Simulation summary

* glassy Si<sub>4</sub>O<sub>5</sub>N<sub>2</sub>, one H2 molecule, energetically preferred site in one glass model, centered 2.76 Å from the nearest atom of the unperturbed network, closest approach H–O at 2.45 Å: r²SCAN+rVV10 (remark: not checked against measurements; a learned potential made the glass) gas insertion energy E<sub>ins</sub> (w.r.t. the free gas, negative for binding) -0.11 eV, zero-point correction to the dissolution energy 0.09 eV
* an extra Cu atom in amorphous Ni60Nb40, relaxed from the largest voids, mean over sites: RPBE on r²SCAN geometries (remark: not checked against measurements; a learned potential made the glass) E<sub>sol</sub> (ref. bulk Cu) 0.61 eV
* C<sub>96</sub>H<sub>54</sub> model of a-C:H at 36 at% H, one triplet O2 molecule, energetically preferred site in one glass model, centered 2.33 Å from the nearest atom of the unperturbed network, closest approach O–H at 2.41 Å: r²SCAN+rVV10 (remark: not checked against measurements; the glass is a bond-switching model; the search can miss sites where the gas takes an electron or reacts) gas insertion energy E<sub>ins</sub> (w.r.t. the free gas, negative for binding) -0.28 eV, zero-point correction to the dissolution energy 0.03 eV
* a-SiCN:H with 21 at.% H (modeled as Si<sub>46</sub>N<sub>32</sub>C<sub>26</sub>H<sub>28</sub>), one NH3 molecule, energetically preferred site in one glass model, centered 0.4 Å from the nearest atom of the unperturbed network, closest approach N–Si at 1.86 Å: rev-vdW-DF2 on r²SCAN+rVV10 geometries (remark: not checked against measurements; the glass is a bond-switching model; bonds of the glass change; for the intact gas, which may also react with the glass; counted from a lower form of the glass) gas insertion energy E<sub>ins</sub> (w.r.t. the free gas, negative for binding) -1.60 eV
* Si<sub>28</sub>B<sub>6</sub>P<sub>4</sub>O<sub>75</sub> model of BPSG with three B and two P for every 14 Si, one He atom, energetically preferred site in one glass model, centered 3.08 Å from the nearest atom of the unperturbed network, closest approach He–O at 3.08 Å: r²SCAN on r²SCAN+rVV10 geometries (remark: not checked against measurements; the glass is a bond-switching model) gas insertion energy E<sub>ins</sub> (w.r.t. the free gas, negative for binding) -0.01 eV
* amorphous SiO_x (x = 1.5) in a supercell of composition Si<sub>44</sub>O<sub>66</sub>, one H2 molecule, energetically preferred site in one glass model, centered 3.05 Å from the nearest atom of the unperturbed network, closest approach H–O at 2.89 Å: r²SCAN on r²SCAN+rVV10 geometries (remark: not checked against measurements; the glass is a bond-switching model) gas insertion energy E<sub>ins</sub> (w.r.t. the free gas, negative for binding) -0.05 eV
* Al<sub>3</sub>Sc (Pm-3m, #221), Ni-for-Al substitution, rich limits from the elemental reference phases or the onset of spontaneous vacancy formation, neglecting secondary compound phases: PBEsol on r²SCAN geometries (remark: not checked against measurements) E<sub>sol</sub>(Ni), Al-rich, μ_Ni = E<sub>bulk</sub>(Ni) -0.25 eV, E<sub>sol</sub>(Ni), Sc-rich, μ_Ni = E<sub>bulk</sub>(Ni) -0.88 eV
* an extra Bi atom in hydrogenated amorphous silicon carbonitride (SiCN:H) with 39% H, charge +1, Fermi level at mid-gap, mean over cells' lowest sites: HSE06 on r²SCAN geometries (remark: not checked against measurements; the glass is a bond-switching model; the glass settled further in some cells) insertion energy relative to an isolated Bi atom 0.33 eV
* MoN (Pnma, #62), Cu-for-Mo substitution, rich limits from the elemental reference phases or the onset of spontaneous vacancy formation, neglecting secondary compound phases: RPBE on r²SCAN geometries (remark: not checked against measurements; the perfect host can distort, which makes this less sure) E<sub>sol</sub>(Cu), Mo-rich, μ_Cu = E<sub>bulk</sub>(Cu) 1.86 eV, E<sub>sol</sub>(Cu), N-rich, μ_Cu = E<sub>bulk</sub>(Cu) 1.43 eV
* interstitial Ni in amorphous Si<sub>3</sub>N<sub>4</sub>, charge state q = -1, electron chemical potential at midgap, average over the cells' most stable sites: PBEsol on r²SCAN geometries (remark: not checked against measurements; a learned potential made the glass; the guest binds to a flaw of the glass in some cells; charge or spin leaves the guest in some cells) E<sub>sol</sub> (ref. bulk Ni) 1.58 eV, insertion energy relative to an isolated Ni atom -3.88 eV
* Ti5Si3 (P63/mcm), interstitial Ag: RPBE on r²SCAN geometries (remark: not checked against measurements; it pushes an atom of Si off its site) dissolution energy of Ag, referenced to bulk Ag 2.36 eV
* Ti2AlC (P63/mmc), interstitial B, most stable site, B next to 3 Al, B taken from B2H6 with release of H2: r2SCAN meta-GGA (remark: not checked against measurements) solution energy without ZPE correction 0.37 eV, solution energy E<sub>sol</sub> including zero-point energy 0.00 eV
* NbN (P-6m2, #187), Si-for-N substitution, rich limits from the elemental reference phases or the onset of spontaneous vacancy formation, neglecting secondary compound phases: optB86b-vdW on r²SCAN geometries (remark: not checked against measurements) E<sub>sol</sub>(Si), Nb-rich, μ_Si = E<sub>bulk</sub>(Si) 3.04 eV, E<sub>sol</sub>(Si), N-rich, μ_Si = E<sub>bulk</sub>(Si) 5.71 eV
* single La impurity in carbon-doped silicon oxide (SiCOH) with 25% CH<sub>2</sub> bridging, charge state q = +2, electron chemical potential at midgap, average over the cells' most stable sites: PBEsol on r²SCAN geometries (remark: not checked against measurements; the glass is a bond-switching model) E<sub>sol</sub> (ref. bulk La) 1.03 eV, insertion energy relative to an isolated La atom -3.72 eV
* Al (Fm-3m), interstitial O, most stable site, O next to 4 Al, O taken from H2O with release of H2: PBEsol on rescaled r²SCAN geometries (remark: the same calculation in r2SCAN missed its lab check on heats of solution) solution energy without ZPE correction -0.83 eV, impurity solution energy after r2SCAN zero-point correction -1.04 eV
* Ni3Si (Pm-3m), interstitial O, most stable site, O next to 1 Si and 3 Ni, O taken from H2O with release of H2: RPBE on rescaled r²SCAN geometries (remark: not checked against measurements) solution energy without ZPE correction 3.64 eV, impurity solution energy after r2SCAN zero-point correction 3.46 eV
* low-density amorphous form of SiO<sub>2</sub>, one triplet O2 molecule, lowest-energy solute site in one amorphous cell, centred 3.03 Å from the nearest atom of the solute-free host, minimum solute–host separation r(O–O) = 3.07 Å: rev-vdW-DF2 on r²SCAN+rVV10 geometries (remark: not checked against measurements; the glass is a bond-switching model; the search can miss sites where the gas takes an electron or reacts) gas insertion energy E<sub>ins</sub> (w.r.t. the free gas, negative for binding) -0.21 eV
* extra Cu atom in organosilicate low-k glass (SiCOH) with one methyl group bonded to each Si, charge state 0, averaged over the lowest-energy site in each cell: PBEsol on r²SCAN geometries (remark: not checked against measurements; the glass is a bond-switching model) E<sub>sol</sub> (ref. bulk Cu) 3.51 eV, insertion energy relative to an isolated Cu atom -0.57 eV
* added Cd atom in organosilicate glass (SiCOH), methyl-to-silicon ratio 2:3, charge state q = +2, electron chemical potential at midgap, average over the cells' most stable sites: DD-PBE0 on r²SCAN geometries (remark: not checked against measurements; the glass is a bond-switching model) insertion energy relative to an isolated Cd atom 1.42 eV
* CoSi2 (Fm-3m), Ta on Co's site, rich limits set by the pure elements or spontaneous vacancies, ignoring other compounds: RPBE on r²SCAN geometries (remark: not checked against measurements) E<sub>sol</sub>(Ta), Co-rich, μ_Ta = E<sub>bulk</sub>(Ta) 2.81 eV, E<sub>sol</sub>(Ta), Si-rich, μ_Ta = E<sub>bulk</sub>(Ta) 1.57 eV
* amorphous Ta2O5, one N2 molecule, at one cell's lowest site, centred 2.61 Å from the nearest atom of the undisturbed glass, closest contact N to O 2.59 Å: PBE0-D3(BJ) on r²SCAN+rVV10 geometries (remark: not checked against measurements; a learned potential made the glass) gas insertion energy E<sub>ins</sub> (w.r.t. the free gas, negative for binding) 0.01 eV
* amorphous TiSi2O6, one H2 molecule, at one cell's lowest site, centred 3.13 Å from the nearest atom of the undisturbed glass, closest contact H to O 2.84 Å: PBE0-D3(BJ) on r²SCAN+rVV10 geometries (remark: not checked against measurements; a learned potential made the glass) gas insertion energy E<sub>ins</sub> (w.r.t. the free gas, negative for binding) -0.17 eV
* amorphous sp²-bonded BN, one HF molecule, at one cell's lowest site, centred 2.72 Å from the nearest atom of the undisturbed glass, closest contact H to N 1.74 Å: rev-vdW-DF2 on r²SCAN+rVV10 geometries (remark: not checked against measurements; the glass is a bond-switching model; for the intact gas, which may also react with the glass) gas insertion energy E<sub>ins</sub> (w.r.t. the free gas, negative for binding) -0.73 eV
* an extra Ru atom in amorphous SiO2 with one OH group to six Si, charge -1, Fermi level at mid-gap, mean over cells' lowest sites: HSE06 on r²SCAN geometries (remark: not checked against measurements; the glass is a bond-switching model) insertion energy relative to an isolated Ru atom 0.36 eV
* interstitial Mo in amorphous HfAl<sub>2</sub>O<sub>5</sub>, charge state q = +1, electron chemical potential at midgap, average over the cells' most stable sites: r2SCAN meta-GGA (remark: not checked against measurements; a learned potential made the glass; charge or spin leaves the guest in some cells; the glass settled further in some cells) E<sub>sol</sub> (ref. bulk Mo) 3.36 eV, insertion energy relative to an isolated Mo atom -2.25 eV
* RuAl (Pm-3m), Ge on Ru's site: RPBE on r²SCAN geometries (remark: not checked against measurements) solution energy of Ge relative to bulk Ge and bulk Ru 0.94 eV
* interstitial La in amorphous Si<sub>3</sub>N<sub>4</sub>, charge state q = +1, electron chemical potential at midgap, average over the cells' most stable sites: HSE06 on r²SCAN geometries (remark: not checked against measurements; a learned potential made the glass; the guest binds to a flaw of the glass in some cells) insertion energy relative to an isolated La atom -6.12 eV
* interstitial K in amorphous TiO<sub>2</sub>, charge state q = +1, electron chemical potential at midgap, average over the cells' most stable sites: DD-PBE0 on r²SCAN geometries (remark: not checked against measurements; a learned potential made the glass) insertion energy relative to an isolated K atom -3.90 eV
* HfN (Fm-3m), Ta on Hf's site: optB86b-vdW on r²SCAN geometries (remark: not checked against measurements) solution energy of Ta relative to bulk Ta and bulk Hf 1.62 eV
* Ti<sub>2</sub>N (P4<sub>2</sub>/mnm, #136), O at a vacancy trap on the Ti sublattice, O coordination: 5 Ti + 2 N, incl. E<sub>f</sub>(V_Ti) vs. elemental Ti, O source: H<sub>2</sub>O, H<sub>2</sub> released: PBEsol on rescaled r²SCAN geometries (remark: not checked against measurements) solution energy without ZPE correction 2.04 eV, impurity solution energy after r2SCAN zero-point correction 1.82 eV
* Nb4N3 (I4/mmm), Ru on N's site, the lowest of the inequivalent sites, rich limits set by the pure elements or spontaneous vacancies, ignoring other compounds: RPBE on r²SCAN geometries (remark: not checked against measurements) E<sub>sol</sub>(Ru), Nb-rich, μ_Ru = E<sub>bulk</sub>(Ru) 4.59 eV, E<sub>sol</sub>(Ru), N-rich, μ_Ru = E<sub>bulk</sub>(Ru) 6.42 eV
* CuAl<sub>2</sub> (I4/mcm, #140), S at a vacancy trap on the Al sublattice, S coordination: 4 Al + 2 Cu, incl. E<sub>f</sub>(V_Al) vs. elemental Al, S source: H<sub>2</sub>S, H<sub>2</sub> released: RPBE on rescaled r²SCAN geometries (remark: not checked against measurements) solution energy without ZPE correction 0.83 eV, impurity solution energy after r2SCAN zero-point correction 0.74 eV